Calculated properties

At the DFT (PBEsol) level, AgSn4 [P-6m2] shows an energy of formation of 0.01 eV per atom.
According to vdW-DF, ordered CaSn0.5Ge0.5F4 [P4mm] (remark: doubtful: it includes the strain energy of another functional's geometry) has an energy of formation of -3.12 eV per atom.
According to DFT (PBE), ordered TaW0.5Mo0.5S4 [Pmm2] (remark: doubtful: it includes the strain energy of another functional's geometry) has an energy of formation of -0.94 eV per atom.
At the revTPSS level, ordered Sn0.5Si0.5O2 [Ima2] (remark: doubtful: it includes the strain energy of another functional's geometry) shows an energy of formation of -2.03 eV per atom.
At the r²SCAN+rVV10 level, GeSc2Te4 [R-3m] (remark: doubtful: it includes the strain energy of another functional's geometry) shows an energy of formation of -0.36 eV per atom.
According to PET-OMat-S (machine-learned potential), HfFe6Si6 [P6/mmm] (remark: not the ground state) has an energy of formation of -0.48 eV per atom.
According to DFT (PBE), ScTaN2F2 [P-4m2] has an energy of formation of -2.13 eV per atom.
According to r2SCAN meta-GGA, ordered Hf0.5Zr0.5NbSi2 [Pmm2] has an energy of formation of -0.45 eV per atom.